Computed values

compound & space group & theory & result \\
\hline
AuCa$_{2}$ClO$_{2}$ & R-3m, no. 166 & DFT-r2SCAN & mean Bader atomic volume of calcium 12.7 Å3; mean Bader atomic volume of gold 28.2 Å3; mean Bader atomic volume of oxygen 15.3 Å3; mean Bader atomic volume of chlorine 29.0 Å3 \\
MgMnTe$_{3}$Tl & P2$_{1}$/m, no. 11 & r2SCAN+rVV10 & formation enthalpy -0.58 eV atom⁻¹ \\
Mg$_{2}$N$_{3}$Ta & Cmc2$_{1}$, no. 36 & DFT-HSE06 & theoretical band gap 4.17 eV \\
Br$_{2}$CsS & C2, no. 5 & r2SCAN+rVV10 shifted to the HSE06 gap & long-wavelength refractive index 1.92; ion-clamped dielectric constant 3.69; refractive index at 589 nm 2.10; long-wavelength birefringence 0.578; birefringence at a wavelength of 589 nm 0.883; photon energy hν at the 1 per micron onset of direct absorption 2.91 eV \\